Calculated properties

With transition-state theory on PBEsol with r²SCAN+rVV10's prefactor, we obtain for a lone S ad-atom on Cu(111) (remark: the same calculation in r2SCAN+rVV10 missed its lab check on barriers; only a scale, as the barrier is under 3 kT) an adatom hop rate per path along the easy diffusion direction at 400 °C of 2.7e+11 s⁻¹.
Calculations on one Ru adatom on Ru(0001) with substitutional Ga at x = 0.25 in the first atomic layer with transition-state theory on PBEsol (remark: not checked against measurements; functionals disagree on its spin; the added element's arrangement is assumed) yield an adatom hop rate per path along the easy diffusion direction at 25 °C of 0.087 s⁻¹, an adatom hop rate per path along the easy diffusion direction at 100 °C of 46 s⁻¹, an adatom hop rate per path along the easy diffusion direction at 250 °C of 59000 s⁻¹ and an adatom hop rate per path along the easy diffusion direction at 400 °C of 3.1e+06 s⁻¹.
With transition-state theory on HSE06//r²SCAN+rVV10, we obtain for a single W adatom on monolayer h-BN (remark: the same calculation in r2SCAN+rVV10 missed its lab check on barriers; the prefactor is assumed, and may be tenfold off; only a scale, as the barrier is under 3 kT) an adatom hop rate per path along the easy diffusion direction at 25 °C of 5.1e+12 s⁻¹, an adatom hop rate per path along the easy diffusion direction at 100 °C of 6.7e+12 s⁻¹, an adatom hop rate per path along the easy diffusion direction at 250 °C of 9.8e+12 s⁻¹ and an adatom hop rate per path along the easy diffusion direction at 400 °C of 1.3e+13 s⁻¹.
With transition-state theory on r²SCAN+rVV10, we obtain for a lone Si ad-atom on Mo(110) (remark: this method missed its lab check on barriers) an adatom hop rate per path along the easy diffusion direction at 25 °C of 0.39 s⁻¹, an adatom hop rate per path along the easy diffusion direction at 100 °C of 170 s⁻¹, an adatom hop rate per path along the easy diffusion direction at 250 °C of 170000 s⁻¹ and an adatom hop rate per path along the easy diffusion direction at 400 °C of 7.7e+06 s⁻¹.
With transition-state theory on r²SCAN+rVV10, we obtain for an isolated iridium adatom on the clean (0001) face of alpha-phase Al2O3 (remark: this method missed its lab check on barriers; assumes that the spin changes freely along the path) an adatom hop rate per path along the easy diffusion direction at 25 °C of 7.4e+06 s⁻¹, an adatom hop rate per path along the easy diffusion direction at 100 °C of 1.1e+08 s⁻¹, an adatom hop rate per path along the easy diffusion direction at 250 °C of 2.3e+09 s⁻¹ and an adatom hop rate per path along the easy diffusion direction at 400 °C of 1.3e+10 s⁻¹.
Calculations on a lone Al atom adsorbed on H-covered Si(100)-2×1 (two H per dimer, one on each Si atom) with transition-state theory on PBEsol with r²SCAN+rVV10's prefactor (remark: the same calculation in r2SCAN+rVV10 missed its lab check on barriers; only a scale, as the barrier is under 3 kT) yield an adatom hop rate per path along the easy diffusion direction at 250 °C of 2.9e+11 s⁻¹ and an adatom hop rate per path along the easy diffusion direction at 400 °C of 4.8e+11 s⁻¹.
With transition-state theory on r²SCAN+rVV10, we obtain for a single Co adatom on graphene (remark: this method missed its lab check on barriers; functionals disagree on its spin; only a scale, as the barrier is under 3 kT) an adatom hop rate per path along the easy diffusion direction at 25 °C of 2.6e+11 s⁻¹, an adatom hop rate per path along the easy diffusion direction at 100 °C of 4.5e+11 s⁻¹, an adatom hop rate per path along the easy diffusion direction at 250 °C of 8.4e+11 s⁻¹ and an adatom hop rate per path along the easy diffusion direction at 400 °C of 1.2e+12 s⁻¹.
Calculations on Mn_1 on monolayer MoS2 with transition-state theory on rev-vdW-DF2 with r²SCAN+rVV10's prefactor (remark: the same calculation in r2SCAN+rVV10 missed its lab check on barriers; assumes that the spin changes freely along the path; functionals disagree on its spin) yield an adatom hop rate per path along the easy diffusion direction at 25 °C of 95000 s⁻¹, an adatom hop rate per path along the easy diffusion direction at 100 °C of 3.3e+06 s⁻¹, an adatom hop rate per path along the easy diffusion direction at 250 °C of 1.9e+08 s⁻¹ and an adatom hop rate per path along the easy diffusion direction at 400 °C of 1.7e+09 s⁻¹.